First-principles data

near-interface Ga vacancy, HfO2 on (0001) GaN, 3.5 Å into the GaN from interface 1 (Ga-face (0001) GaN against HfO2), site bonded to 4 N | HSE06 hybrid DFT (remark: one site in one model; a metastable level; a broken-symmetry spin state; this method missed its lab check) | defect transition level above the valence band of GaN for charge 0 → -1, without lattice relaxation after the transition: 1.53 eV | reorganization energy in the final charge state, q = 0 → -1: 0.56 eV | defect transition level above the valence band of GaN for charge -1 → 0, without lattice relaxation after the transition: 0.31 eV | reorganization energy in the final charge state, q = -1 → 0: 0.66 eV | mass-weighted structural difference between the equilibrium geometries in charge states 0 and -1: 2.2 amu^½ Å
Ga-vacancy defect near the interface of a pseudomorphically strained Al0.25Ga0.75N epilayer on GaN(0001), 1.0 Å deep in Al0.25Ga0.75N, from interface 2 (N-polar (000-1) GaN against Al0.25Ga0.75N), 4-fold N coordinated | HSE06 hybrid DFT (remark: one site in one model; this method missed its lab check) | defect transition level above the valence band of GaN for charge 0 → -1, without lattice relaxation after the transition: 1.95 eV | reorganization energy in the final charge state, q = 0 → -1: 0.60 eV | defect transition level above the valence band of GaN for charge -1 → 0, without lattice relaxation after the transition: 0.87 eV | reorganization energy in the final charge state, q = -1 → 0: 0.49 eV | mass-weighted structural difference between the equilibrium geometries in charge states 0 and -1: 1.7 amu^½ Å